{"formula": "aqueous [VOF(OH)2(H2O)]⁻ ion", "case": "distorted trigonal bipyramidal, doublet", "xc": "B3LYP-D4/C-PCM with no outer waters", "O–H bond length for the most positively charged H [Å]": 0.972, "zero-point energy [kJ mol⁻¹]": 145.7, "CN(V)": 5}
{"formula": "the aqueous cleavage of the Sn-O bond of Sn(OH)3-OSn(OH)3 (a cluster model of SnO2) by H3PO4", "case": "3 further explicit waters, etchant at 1 mol/L, a path on which the metal first binds the new group", "xc": "ωB97M-V/SMD//B3LYP-D4", "remark": "this method missed its lab check; the vibrations don't confirm a saddle; includes the metal's uptake of water; the metal may hold too few waters; forms with a further bridge, which can be much lower, were left out", "TS1 electronic energy relative to infinitely separated reactants (Sn-O bond forming, H transferring) [kJ mol⁻¹]": -151.6}
{"formula": "Si", "case": "calcium at a substitutional site (Ca_Si)", "xc": "r²SCAN with HSE06 band edges", "remark": "a charge may not be stable; not converged with the cell's size", "zero-phonon transition energy for electron capture by the q = +1 defect [eV]": 0.61}
{"formula": "alpha-quartz SiO2", "case": "zirconium–hydrogen complex (Zr_Si–H_i), total magnetization (μB): 0 for q = +1, 1 for q = 0", "xc": "r2SCAN", "remark": "one charge is never the lowest (negative U)", "mass-weighted lattice relaxation ΔQ between the +1 and 0 charge states [amu^½ Å]": 3.92, "maximum ionic displacement between the +1 and 0 charge states [Å]": 0.30}
{"formula": "indium gallium oxide (amorphous, 1 In per 5 Ga)", "case": "O atom (bonded to 1 In and 2 Ga; 2.85 Å from the defect) at interstitial H (charge -1; as H on metal; nearest metals Ga at 1.6 Å, Ga at 2.9 Å, In at 3.4 Å, In at 3.4 Å and Ga at 3.5 Å)", "xc": "r2SCAN", "remark": "not checked against measurements; a learned potential made the glass; usually not the lowest form at this charge; without the cell's charged background, about 0.2 eV higher per unit of positive charge; with the core hole its sign may differ", "O 1s binding energy shift in the initial-state approximation, relative to the O mean in the pristine film [eV]": 0.18, "initial-state oxygen 1s core-electron binding energy minus that of the same atom without the defect [eV]": 0.02}
{"formula": "gaseous OsOF4", "case": "name: tetrafluorooxoosmium", "xc": "G0W0@ωB97X-D3(BJ)//ωB97X-D3(BJ)", "remark": "not checked against measurements", "binding energy of occupied level 7, counted from the highest, with levels of like energy grouped [eV]": 18.3, "binding energy of occupied level 8, counted from the highest, with levels of like energy grouped [eV]": 18.5, "binding energy of occupied level 9, counted from the highest, with levels of like energy grouped [eV]": 18.7, "binding energy of occupied level 10, counted from the highest, with levels of like energy grouped [eV]": 18.8, "binding energy of occupied level 11, counted from the highest, with levels of like energy grouped [eV]": 32.6, "binding energy of occupied level 12, counted from the highest, with levels of like energy grouped [eV]": 37.0}
{"formula": "bond cleavage in TiBr4* giving TiBr3* + Br* on Si-terminated C54-TiSi2(111) after preadsorption of 17.6 H atoms nm⁻²", "case": "in-plane cell area 1.36 nm²", "xc": "rev-vdW-DF2", "remark": "the layer has a lower arrangement that the search missed; the surface itself rearranges; the search may have missed a lower arrangement of the layer; may include a further rebuilding of the surface", "transition-state Ti–Br bond length for the bond being broken [Å]": 2.82, "magnitude of the imaginary vibrational wavenumber at the saddle point, slab kept rigid [cm-1]": 12, "net adsorbate charge at the transition state from Bader analysis [e]": -0.32, "ZPE(TS) − ZPE(reactant state) [eV]": -0.01}
{"formula": "polar o-phase (Pca21) Hf0.5Zr0.5O2 (011) film with 16 layers of metal ions and vacuum on both sides", "case": "bare faces, alternately stacked Hf and Zr planes, polar direction parallel to c", "xc": "r²SCAN on r²SCAN+rVV10 geometries", "remark": "not checked against measurements; unsure, as the film's gap is nearly or fully closed in r2SCAN+rVV10; it may have no barrier to the lower form; only metastable", "vacuum-level shift on going from the negatively to the positively polarised face [eV]": -4.38}
{"formula": "indium gallium oxide (amorphous, 1 In per 2 Ga)", "case": "O atom (of a hydroxyl; neighbours Ga at 2.08 Å (which has 5 O), Ga at 2.13 Å (5 O), In at 2.20 Å (6 O); H at 1.000 Å; 1.0 Å from the defect) at interstitial H (charge +1; as a hydroxyl; nearest metals In at 2.5 Å, In at 2.5 Å, In at 2.7 Å, Ga at 2.7 Å and Ga at 2.7 Å)", "xc": "LAK on r²SCAN geometries", "remark": "such values missed their lab check; a learned potential made the glass", "C_Q (e²qQ/h) of ¹⁷O [MHz]": -5.14, "EFG asymmetry parameter η": 0.52}
{"formula": "Ru2Al3", "sg": "I4/mmm", "case": "freestanding 0.92-nm-diameter nanowire oriented along the [100] direction, 15 atoms per unit cell, composition Al9Ru6, competing magnetic state with local moments up to 0.12 μ_B summing to 0.2 μ_B", "xc": "r2SCAN", "E − E(nonmagnetic) per 15-atom cell [eV]": -0.003}
{"formula": "HfO2 (polar orthorhombic Pca2₁) doped with La on 6.25% of the cation sublattice and charge-balanced by vacancies on 1.56% of O sites", "case": "(001) thin film, +3% epitaxial strain, one Hf30La2O63 SQS supercell, lowest unconstrained path found for ferroelectric switching of 32 f.u.", "xc": "HSE06 on r²SCAN+rVV10 geometries", "remark": "not checked against measurements", "switching barrier E_b [meV per formula unit]": 44.4}
{"formula": "wurtzite GaN", "sg": "P63mc", "case": "P on N's site next to interstitial F, charge -1, Cs symmetry, local vibrational mode: the 2nd highest of 9, mostly of atoms other than the defect's F", "xc": "PBEsol at r²SCAN's lattice", "remark": "the structure may be metastable in r2SCAN", "wave number within the harmonic approximation [cm-1]": 776}